Ba₅Sb₂O₂ (P4/mmm, tetragonal) by r2SCAN+rVV10 shifted to the HSE06 gap → calculated excess of the optical onset over the energy gap 0.24 eV, direct optical absorption onset E_onset at 10 μm⁻¹ 1.98 eV, α_direct at λ = 589 nm 11 per μm, limiting efficiency of a 0.5-micrometre-thick solar cell based on the direct absorption spectrum 24.4 %
Zr₆ON₅ (C2/m, monoclinic) by r2SCAN → electric field gradient V_zz at O -0.29 ×10²¹ V/m², asymmetry parameter of the electric field gradient at O 0.89, magnitude of the O quadrupole coupling constant 0.181 MHz, highest nuclear quadrupole resonance frequency of oxygen 0.049 MHz